First-principles data

According to MACE-MPA-0+D3(BJ) (machine-learned potential), a Ge_Mg center in pyrite-type MgO2 (substitution level 1/16) has a substitution energy E_sub of 1.3 eV.
At the HSE06 level, a V_Nb^0 center in ScSi2NbO8 (I-4) (48 atoms per supercell, pure elements as reference) (remark: doubtful: it includes the strain energy of another functional's geometry) shows an E_form of 18.1 eV.